{"compound": "MgLaSn", "space_group": "P4/nmm, tetragonal", "method": "MACE-MPA-0 (machine-learned potential)", "remark": "without LO-TO splitting", "highest zone-center phonon frequency [cm⁻¹]": 220}
{"compound": "ordered CdS₀.₄Se₀.₆", "space_group": "C2, monoclinic", "method": "HSE06", "calculated band gap [eV]": 1.68}
{"compound": "AuInTe₂", "space_group": "Pccm, orthorhombic", "system": "2D form, number of layers: 4", "method": "r2SCAN+rVV10", "calculated band gap [eV]": 0.88}
{"compound": "In4Ga3Sb7", "space_group": "Cm", "system": "Zn substituting for In (site 1 of 4), 1 in 12", "method": "PET-OMat-S (machine-learned potential)", "substitution energy [eV]": 0.17}
{"compound": "K₂PbSeTe", "space_group": "P1̄, triclinic", "system": "Sn_Pb, 1-in-6 replacement", "method": "HSE06", "substitution energy [eV]": 0.03}
{"compound": "Ag₄AlGa₃Te₈", "space_group": "Cm, monoclinic", "method": "PET-OMat-S (machine-learned potential)", "transverse speed of sound in a polycrystal [km/s]": 1.539, "elastic Debye temperature [K]": 162.0}
{"compound": "Y3NiAl3Ge2", "space_group": "P31m", "system": "neutral Y vacancy, 27-atom cell", "method": "PBEsol", "density of states within about 0.4 eV of the Fermi level [states/eV per atom]": 0.409}
{"compound": "Mn₃Pt₂Ni₅(1 1 0) surface", "space_group": "Pmmm, orthorhombic", "system": "8.4 Å thin film", "method": "HSE06", "remark": "doubtful: it includes the strain energy of another functional's geometry", "surface energy [J/m²]": 1.60}
{"compound": "ordered Cd₀.₂Zn₀.₈S(1 0 0) surface", "space_group": "Imm2, orthorhombic", "system": "3.8 Å thin film", "method": "HSE06", "electron affinity [eV]": 3.07}
{"compound": "Rb₆TeSF₂", "space_group": "Fm3̄m, cubic", "method": "LDA", "calculated band gap [eV]": 2.13}
{"compound": "Sr4YSe5", "space_group": "I4/m", "system": "Hf substituting for Sr, 1 in 16", "method": "r2SCAN+SOC", "density of states within about 0.4 eV of the Fermi level [states/eV per atom]": 0.251}
{"compound": "GaAl₅P₃Sb₃", "space_group": "Pmm2, orthorhombic", "system": "V_Al× (next to 4 P), relative to the pure elements, supercell of 24 atoms", "method": "r2SCAN", "formation energy [eV]": 4.66}
{"compound": "SrRhIrGe₂", "space_group": "F222, orthorhombic", "method": "r2SCAN", "density of states within about 0.4 eV of the Fermi level [states/eV per atom]": 0.282}
{"compound": "CaMnSb2", "space_group": "P4/nmm", "system": "(101) surface, 11.9 Å film", "method": "HSE06", "remark": "not the ground state", "density of states within about 0.2 eV of the Fermi level [states/eV per atom]": 0.293, "spin polarisation near the Fermi level [%]": -2.26, "largest spin moment on one atom [μB]": 4.221}
{"compound": "Sc₃Zn₂In", "space_group": "P4/mmm, tetragonal", "method": "PBEsol", "volume [Å³ per atom]": 19.2}
{"compound": "Cs₂KRbTeSe₅", "space_group": "Cm, monoclinic", "method": "LDA", "calculated band gap [eV]": 0.77}
{"compound": "Sc₄BBrCl₄(0 1 0) surface", "space_group": "C2/m, monoclinic", "system": "5.3 Å thin film", "method": "vdW-DF3-opt2", "work function [eV]": 3.13}
{"compound": "silver metaborate(1 1 0) surface", "space_group": "I4̄2d, tetragonal", "system": "8.2 Å thin film", "method": "LDA", "ionization potential [eV]": 6.05}
{"compound": "CaPt₄P₂", "space_group": "P4₂/mnm, tetragonal", "system": "V_P×, relative to the pure elements, supercell of 28 atoms", "method": "r2SCAN", "formation energy [eV]": 1.64}
{"compound": "ScZnIn", "space_group": "P31m, trigonal", "system": "Mg_Zn (next to 3 In and 6 Sc), 1-in-9 replacement", "method": "PBEsol", "substitution energy [eV]": 0.57}
{"compound": "Ta₅Co(0 1 0) surface", "space_group": "Cmmm, orthorhombic", "system": "19.9 Å thin film", "method": "r2SCAN+rVV10", "density of states within about 0.2 eV of the Fermi level [states/eV per atom]": 0.919}
{"compound": "SrNiSi₂(101̄0) surface", "space_group": "R3̄m, rhombohedral", "system": "4.5 Å thin film", "method": "PBEsol", "remark": "doubtful", "density of states within about 0.2 eV of the Fermi level [states/eV per atom]": 0.546}
{"compound": "FePd3Cu", "space_group": "Cmcm", "method": "PET-OMat-S (machine-learned potential)", "formation energy [eV per atom]": -0.12}
{"compound": "PtAgCu₂Al₆", "space_group": "Cm, monoclinic", "method": "HSE06", "volume [Å³ per atom]": 15.9}